First-principles data

| Formula | Space group | System | Method | Result | lab value |
|---|---|---|---|---|---|
| chalcopyrite CuAlTe₂ | - | substitutional germanium impurity at the copper site (Ge_Cu), sublattice concentration 1/8 | r2SCAN | calculated width of the largest electronic gap close to EF 0.974 eV; calculated electronic gap between occupied and empty levels 0.000 eV | undoped CuAlTe2 (chalcopyrite, I-42d): band gap = 2.06 eV (300 K) |
| Hf₃Ni₂Si₄ | C2/m | substitutional germanium impurity at the silicon site (Ge_Si) (3-fold site), sublattice concentration 1/12 | r2SCAN | electronic DOS in a window of about ±0.4 eV centered on the Fermi energy 0.355 states/eV per atom | - |